Computed values

- hexagonal K5CuSb2 [P6_3/mmc, No. 194]: r2SCAN+rVV10 with independent particles and HSE06's gap, at long wavelengths zero-frequency birefringence at the independent-particle level 0.504, index of refraction n(λ → ∞) at the independent-particle level 2.45
- GaSn2Br5 [P21/c]: r2SCAN+rVV10 with independent particles and HSE06's gap, at long wavelengths zero-frequency birefringence at the independent-particle level 0.080, index of refraction n(λ → ∞) at the independent-particle level 2.32
- monoclinic Li11Ta3O9F4 [Cm, No. 8]: r2SCAN+rVV10 with independent particles and HSE06's gap, at long wavelengths zero-frequency birefringence at the independent-particle level 0.305, index of refraction n(λ → ∞) at the independent-particle level 1.99
- tetragonal NaZnP [P4/nmm, No. 129]: r2SCAN+rVV10 with independent particles and HSE06's gap, at long wavelengths zero-frequency birefringence at the independent-particle level 0.140, index of refraction n(λ → ∞) at the independent-particle level 2.80
- MgIn2SnP4 [I-4]: r2SCAN+rVV10 with independent particles and r2SCAN+rVV10's gap, at long wavelengths zero-frequency birefringence at the independent-particle level 0.005, index of refraction n(λ → ∞) at the independent-particle level 3.06
- K22Si10O21 [P1]: r2SCAN with independent particles and HSE06's gap, at long wavelengths zero-frequency birefringence at the independent-particle level 0.047, index of refraction n(λ → ∞) at the independent-particle level 1.83
- orthorhombic K2SiP2 [Ibam, No. 72]: r2SCAN+rVV10 with independent particles and HSE06's gap, at long wavelengths zero-frequency birefringence at the independent-particle level 0.313, index of refraction n(λ → ∞) at the independent-particle level 2.33
- monoclinic TeBr2Cl2 [P2/c, No. 13]: r2SCAN+rVV10 with independent particles and HSE06's gap, at long wavelengths zero-frequency birefringence at the independent-particle level 0.277, index of refraction n(λ → ∞) at the independent-particle level 2.30
- Ge2ICl3 [P21/m]: r2SCAN+rVV10 with independent particles and HSE06's gap, at long wavelengths zero-frequency birefringence at the independent-particle level 0.302, index of refraction n(λ → ∞) at the independent-particle level 2.27
- tetragonal BaO2 [I4/mmm]: r2SCAN+rVV10 with independent particles and HSE06's gap, at long wavelengths zero-frequency birefringence at the independent-particle level 0.141, index of refraction n(λ → ∞) at the independent-particle level 1.82 [measured: refractive index 1.85 (at 589 nm, greatest principal value)]
- hexagonal Ba2AgPI2 [P6_3/mmc, No. 194]: r2SCAN+rVV10 with independent particles and HSE06's gap, at long wavelengths zero-frequency birefringence at the independent-particle level 0.257, index of refraction n(λ → ∞) at the independent-particle level 2.43
- Cs2Br5Cl [P21/m]: r2SCAN+rVV10 with independent particles and HSE06's gap, at long wavelengths zero-frequency birefringence at the independent-particle level 0.617, index of refraction n(λ → ∞) at the independent-particle level 2.00
- rhombohedral CsSiI3 [R3m, No. 160]: r2SCAN+rVV10 with independent particles and HSE06's gap, at long wavelengths zero-frequency birefringence at the independent-particle level 0.019, index of refraction n(λ → ∞) at the independent-particle level 2.78
- hexagonal KCuS [P6_3/mmc, No. 194]: r2SCAN+rVV10 with independent particles and HSE06's gap, at long wavelengths zero-frequency birefringence at the independent-particle level 0.387, index of refraction n(λ → ∞) at the independent-particle level 2.27
- anti-Ruddlesden–Popper Ba4As2O [I4/mmm]: r2SCAN with independent particles and r2SCAN's gap, at long wavelengths zero-frequency birefringence at the independent-particle level 0.096, index of refraction n(λ → ∞) at the independent-particle level 2.82
- orthorhombic CsCdScSe3 [Cmcm, No. 63]: r2SCAN with independent particles and HSE06's gap, at long wavelengths zero-frequency birefringence at the independent-particle level 0.185, index of refraction n(λ → ∞) at the independent-particle level 2.37
- monoclinic ThBr2Cl2 [C2/m, No. 12]: r2SCAN+rVV10 with independent particles and HSE06's gap, at long wavelengths zero-frequency birefringence at the independent-particle level 0.089, index of refraction n(λ → ∞) at the independent-particle level 1.88
- LiAlSn2As4 [I-4]: r2SCAN+rVV10 with independent particles and HSE06's gap, at long wavelengths zero-frequency birefringence at the independent-particle level 0.015, index of refraction n(λ → ∞) at the independent-particle level 3.21
- orthorhombic BaHgOTe [Cmc2_1, No. 36]: r2SCAN with independent particles and vdW-DF-cx's gap, at long wavelengths zero-frequency birefringence at the independent-particle level 0.763, index of refraction n(λ → ∞) at the independent-particle level 2.81
- Cd3Zn2(PO4)2 [P21/c]: r2SCAN+rVV10 with independent particles and HSE06's gap, at long wavelengths zero-frequency birefringence at the independent-particle level 0.463, index of refraction n(λ → ∞) at the independent-particle level 2.15
- 2H-SiC [P6_3mc, No. 186]: r2SCAN+rVV10 with independent particles and HSE06's gap, at long wavelengths zero-frequency birefringence at the independent-particle level 0.057, index of refraction n(λ → ∞) at the independent-particle level 2.50 [measured: refractive index 2.6686 (2H, at 500 nm); SiC (phase not stated): size of the birefringence 0.043 (visible)]
- triclinic Hg8Sb3O4F15 [P-1, No. 2]: r2SCAN with independent particles and HSE06's gap, at long wavelengths zero-frequency birefringence at the independent-particle level 0.323, index of refraction n(λ → ∞) at the independent-particle level 1.86
- cubic Sb2O3 [Fd-3m, No. 227]: r2SCAN with independent particles and HSE06's gap, at long wavelengths zero-frequency birefringence at the independent-particle level 0.000, index of refraction n(λ → ∞) at the independent-particle level 2.06 [measured: refractive index 2.087 (senarmontite, at 589 nm); Sb2O3 (valentinite, Pccn): size of the birefringence 0.17 (single crystal)]
- Mg2Mo3O8 [P63mc]: r2SCAN with independent particles and HSE06's gap, at long wavelengths zero-frequency birefringence at the independent-particle level 0.537, index of refraction n(λ → ∞) at the independent-particle level 2.50
- cubic LiScIn2Cl6 [Fm-3m, No. 225]: r2SCAN+rVV10 with independent particles and HSE06's gap, at long wavelengths zero-frequency birefringence at the independent-particle level 0.000, index of refraction n(λ → ∞) at the independent-particle level 2.02
- hexagonal Sr2AgPI2 [P6_3/mmc, No. 194]: r2SCAN+rVV10 with independent particles and HSE06's gap, at long wavelengths zero-frequency birefringence at the independent-particle level 0.266, index of refraction n(λ → ∞) at the independent-particle level 2.41
- rhombohedral perovskite HgTiO3 [R3c, No. 161]: r2SCAN with independent particles and HSE06's gap, at long wavelengths zero-frequency birefringence at the independent-particle level 0.162, index of refraction n(λ → ∞) at the independent-particle level 2.50
- orthorhombic NbO(PO4) [Imm2, No. 44]: r2SCAN with independent particles and G0W0's gap, at long wavelengths zero-frequency birefringence at the independent-particle level 0.112, index of refraction n(λ → ∞) at the independent-particle level 1.89
- K2CuAs [Cmcm]: r2SCAN+rVV10 with independent particles and HSE06's gap, at long wavelengths zero-frequency birefringence at the independent-particle level 0.387, index of refraction n(λ → ∞) at the independent-particle level 2.47
- orthorhombic KCaTaS4 [Pnma, No. 62]: r2SCAN+rVV10 with independent particles and HSE06's gap, at long wavelengths zero-frequency birefringence at the independent-particle level 0.105, index of refraction n(λ → ∞) at the independent-particle level 2.05
- triclinic SnSbSF3 [P1, No. 1]: r2SCAN with independent particles and HSE06's gap, at long wavelengths zero-frequency birefringence at the independent-particle level 0.182, index of refraction n(λ → ∞) at the independent-particle level 2.07
- AgMoO2(AsO4) [Pbca]: r2SCAN with independent particles and HSE06's gap, at long wavelengths zero-frequency birefringence at the independent-particle level 0.169, index of refraction n(λ → ∞) at the independent-particle level 2.09